| Crystal | Space group | Case | Method | Average volume per atom [Å^3/atom] |
|---|---|---|---|---|
| MgCdZnS₃ | #8 | - | r2SCAN+D3(BJ)-ATM | 22 |
| PNO₂F₆ | #12 | at a pressure of 3 GPa | SevenNet-l3i5+D3(BJ) (machine-learned potential) | 11 |